DFT results

The (11-20) surface of HgGeS in P3m1 (8.9 Å film) was studied in LDA, where its ionization energy equals 5.26 eV.

the (101̄0) CuAgF₆ surface in R3̄, #148 (6.1 Å film) was studied in r2SCAN, where its mean distance to the nearest neighbour equals 1.858 Å, its distance between the film's outermost nuclei equals 6.718 Å and its shortest distance between two atoms equals 1.726 Å.